Computed values

monoclinic HfO2 (space group P21/c), Au on Hf's site, charge -2, spin 1/2, about C1 symmetry, nucleus: Hf with 7 O at 1.99 to 2.27 Å, 3.66 Å from the atom with the most spin by PBEsol on HSE06 geometries (remark: hardly checked against measurements for such a metal; the isotropic part lacks core polarization) => ¹⁷⁷Hf Fermi contact hyperfine interaction 10.9 MHz, axial hyperfine constant b of hafnium-177 with A∥ = a + 2b 0.85 MHz